Calculated properties

ceria (CeO2) (Fm-3m), Sc on Ce's site, net spin 2 μB at charge +1 and 1 μB at charge 0
functional: HSE06
remark: the same atoms are lower as another defect; the carrier changes its orbital on the way; such barriers missed their lab check, and real ones can be far lower
Marcus barrier height for electron trapping at the defect with charge +1: 0.66 eV
Marcus barrier for hole capture in charge state 0: 0.02 eV